| Formula | Symmetry | System | Functional | Remark | Result |
|---|---|---|---|---|---|
| ordered Ta$_{0.5}$Nb$_{0.5}$Mn | No. 123 | - | DFT-r2SCAN | without LO-TO splitting | highest optical phonon frequency at Γ 300 cm-1 |
| Ga$_3$Al$_3$P$_2$Sb$_4$ | No. 156 | -1.5% strain applied along the [11-20] axis | DFT-PBEsol | - | elastic strain energy 1.428 meV atom⁻¹; applied uniaxial stress (σ > 0 for tension) -1.294 GPa |
| SnMn2S6 | P-3m1 | on the lattice of TiMn2S6 | rVV10 | - | total magnetic moment per atom 0.65 μ_B/atom |
| YScIn$_2$N$_4$ | No. 99 | -1% strain applied along the [001] axis | PBEsol on HSE06 bands + SOC | - | longitudinal electron mobility (parallel to stress, 300 K) 0.001 cm²/(V s); μ$_p$ at 300 K (isotropic average) 68.97 cm²/(V s); average μ$_h$ normal to the stress axis at 300 K 47.30 cm²/(V s) |